Computed values

We ran r²SCAN+rVV10 with HSE06 band edges on the Ir(111)–thortveitite-type Y2Si2O7(110) interface and found that its electron Schottky barrier is 3.03 eV. When tetragonal LaOBr(001) with a face-centered cubic Al(111) overlayer, coincidence cell 2 is calculated with r²SCAN+rVV10, the smallest cross-interface atomic separation is 3.44 Å and the interface dipole is 0.116 eV. When the tetragonal Hf3P(130) surface (I-4, tetragonal) is calculated with DFT-r2SCAN, the vacuum work function is 3.4 eV. When hexagonal Nb3N2 (P63/mmc, hexagonal) is calculated with r²SCAN+rVV10, the formation enthalpy is -1.1 eV/atom. When the V(110)–wurtzite-type BeO(11−20) interface is calculated with r²SCAN+rVV10 with HSE06 band edges, the electron Schottky barrier is 4.88 eV. When amorphous Si0.8Zr0.2O2 deposited on GaN is calculated with dielectric-dependent PBE0 (remark: a learned potential made the glass), the theoretical insulator bandgap E_g is 8.98 eV. We ran DFT-PBEsol on hexagonal WNiP (P-62m, hexagonal) and found that its mean atomic volume is 12 Å³ per atom. When NaCl-type PaN(100) with a cubic LaNi2(100) overlayer is calculated with r²SCAN+rVV10, the work of separation (WoS) is 2.63 J/m², the smallest cross-interface atomic separation is 2.01 Å and the work function difference (LaNi2 minus PaN) is 0.591 eV.